First-principles data

At the rev-vdW-DF2 level, a single Cl_Si defect 4.4 Å beneath the Si-terminated (111) surface of C54-TiSi2 (cell edges a₀ < b₀ < c₀) (remark: this method missed its lab check on pure metals; the clean surface is partly reconstructed) shows a substitution energy (Cl taken from gaseous HCl minus ½ H2, Si returned to solid Si) of 1.92 eV.